Compound; Case; Functional; Remark; Shortest O-Mg bond distance [angstrom]; Longest O–Mg bond length [angstrom]; Distance from surface O to the bonded Hf atom of the adsorbate [angstrom]
hydroxylated MgO(111) surface with 13.1 bridging OH groups per nm²; "surface O atom (bonded to 3 Mg, and to Hf of the adsorbate; 0.1 Å above the adsorbate-free surface's top heavy atom) beside the adsorbed product of the step O-H* + HfCl4 → O-HfCl3* + HCl, θ = 1.09 nm⁻²"; r²SCAN+rVV10; the product may have lower forms; 2.04; 2.11; 1.93